formula	symmetry	case	functional	remark	aluminum-27 A-tensor principal value closest to zero [MHz]	aluminum-27 A-tensor principal value ranked second by magnitude [MHz]	aluminum-27 A-tensor principal value with the largest magnitude [MHz]
alpha-Al₂O₃	#167	substitutional phosphorus impurity at the aluminum site (P_Al), charge -3, spin 1/2, about C1 symmetry, nucleus: Al with 3 O at 1.79 Å, 2.31 Å from the atom with the most spin	HSE	this charge is never the stable one; the isotropic part lacks core polarization	-24.1	-24.9	-25.7
2H-AlN	-	nitrogen on the aluminum site (N_Al), charge -2, spin 1, about Cs symmetry, nucleus: Al with 4 N at 1.81 to 1.96 Å, 2.41 Å from the atom with the most spin	HSE	the isotropic part lacks core polarization	-0.86	-5.82	-5.84
quartz (SiO₂)	#154	substitutional aluminum impurity at the silicon site paired with a substitutional nitrogen impurity at the oxygen site (Al_Si–N_O), charge 0, spin 1, about C1 symmetry, nucleus: Al with 3 O at 1.69 to 1.70 Å and 1 N at 1.93 Å, part of the defect, 1.93 Å from the atom with the most spin	HSE	the isotropic part lacks core polarization	-13.3	-16.7	-17.0
c-Si	-	aluminum on a lattice site paired with a vacancy (Al_Si–V_Si), charge -2, spin 1/2, about C2h symmetry, nucleus: Al with 6 Si at 2.70 to 2.74 Å, part of the defect, 2.73 Å from the atom with the most spin	HSE	the isotropic part lacks core polarization	-64.4	-67.6	-69.9
wurtzite GaN	#186	substitutional aluminum impurity at the gallium site paired with interstitial nitrogen (Al_Ga–Nᵢ), charge +1, spin 1, about Cs symmetry, nucleus: Al with 4 N at 1.85 to 1.90 Å, part of the defect, 2.69 Å from the atom with the most spin	HSE	the isotropic part lacks core polarization	22.2	22.8	35.3
ferroelectric orthorhombic HfO₂	-	substitutional aluminum impurity at the hafnium site (Al_Hf), charge +1, spin 1, about C1 symmetry, nucleus: Al with 6 O at 1.92 to 2.02 Å, part of the defect, 1.96 Å from the atom with the most spin	HSE	a lower, rearranged state exists; the electron may be partly the host's own; the isotropic part lacks core polarization	-19.9	-20.2	-21.4
InGaZnO4	P2/m	Al on Zn's site next to a vacancy of In, Ga and Zn ordered in rows, charge -1, spin 1/2, on the In site with 6 O at a mean 2.19 Å, about Cs symmetry, nucleus: Al with 4 O at 1.75 to 1.84 Å, part of the defect, 5.74 Å from the atom with the most spin	HSE	the isotropic part lacks core polarization	-0.08	-0.13	0.20
4H-SiC	#186	substitutional aluminum impurity at the silicon site paired with a carbon monovacancy (Al_Si–V_C), 4H polytype, charge 0, spin 1/2, on the hexagonal site of C and the quasi-cubic site of Si, about Cs symmetry, nucleus: Al with 3 C at 1.96 to 1.97 Å, part of the defect, 3.11 Å from the atom with the most spin	HSE	the isotropic part lacks core polarization	-12.4	-14.4	-17.2